DFT results

When Cr5B2As [I4/mcm] is calculated with r²SCAN, the formation enthalpy is -0.21 eV/atom. We ran r²SCAN on PdSbS [Pca21] and found that its formation enthalpy is -0.42 eV/atom. We ran r²SCAN on Ca₂Rh₅ZnAs₂ [P4/mbm] and found that its formation enthalpy is -0.64 eV/atom. When TiBi4 [Ibam] is calculated with r2SCAN+rVV10, the formation enthalpy is -0.05 eV/atom. We ran r²SCAN on β-lithium hexafluorogallate and found that its formation enthalpy is -3.10 eV/atom. When Lu₂Mo₃Si₄ [Pnma] is calculated with r²SCAN, the formation enthalpy is -0.72 eV/atom. We ran r2SCAN+rVV10 on Rb6InP3 [P1] and found that its formation enthalpy is -0.46 eV/atom. We ran r²SCAN on La₂Mg₁₆Ag [R3m] and found that its formation enthalpy is -0.09 eV/atom.